Computed values

compound & space group & system & functional & electronic DOS in a window of about ±0.4 eV centered on the Fermi energy [states/eV per atom] \\
\hline
AuZn$_{5}$ & P-62m & Al at the Zn position (next to 3 Au and 9 Zn), 20% Al & DFT-HSE06 & 0.137 \\
Sc$_{2}$TiPt$_{9}$ & P4/mmm & - & DFT-HSE06 & 0.424 \\